Computed values

[r²SCAN] ScMg₄Pt₁₅ (No. 123) (remark: metallic, and in good metals electrons carry most of the heat): bulk over shear modulus = 2.32, longitudinal sound speed = 4.43 km/s, transverse sound speed = 2.32 km/s, mean sound speed = 2.59 km/s, Debye temperature = 311 K, minimum lattice thermal conductivity = 0.82 W/(m K)
[r2SCAN+rVV10] Sn6P2Se3S (C2/m) (remark: metallic, and in good metals electrons carry most of the heat): bulk over shear modulus = 2.20, longitudinal sound speed = 4.15 km/s, transverse sound speed = 2.21 km/s, mean sound speed = 2.47 km/s, Debye temperature = 254 K, minimum lattice thermal conductivity = 0.57 W/(m K)